First-principles data

When Zr4SnSe5Te5 (P3m1) is calculated with LDA, the density of states N(E) averaged over approximately EF ± 0.4 eV is 0.288 states/eV per atom.
When a neutral Li-on-Zn antisite in LiZn2GaO4 (I-42m) (32-atom cell) is calculated with MS0 (remark: doubtful: the moment doesn't fit the electron count, so bands are partly filled on this k-mesh), the calculated widest DOS gap near the Fermi level EF is 2.423 eV and the calculated energy gap between occupied and unoccupied states is 0.000 eV.
When the (110) CdZr surface (P4/nmm) (6.5 Å film) is calculated with r2SCAN+rVV10, the γ_surf is 1.65 J/m^2.
We ran HSE06 on In4P2AsSb (Pmm2) and found that its calculated widest DOS gap near the Fermi level EF is 0.376 eV and its calculated energy gap between occupied and unoccupied states is 0.376 eV.
When the (101) Co2MoTi3 surface (P4/mmm) (5.7 Å film) is calculated with GGA-PBEsol, the electron work function is 4.12 eV.
We ran HSE12 on TiNb5Ni9 (Cm) and found that its density of states N(E) averaged over approximately EF ± 0.4 eV is 0.517 states/eV per atom.
We ran HISS on the (010) ZrKSe2F surface (P2_1/m) (7.7 Å film) (remark: doubtful: it includes the strain energy of another functional's geometry) and found that its γ_surf is 0.47 J/m^2.
When the (010) GaAu5Sc6 surface (Cmmm) (7.1 Å film) is calculated with GGA-PBEsol, the γ_surf is 1.26 J/m^2.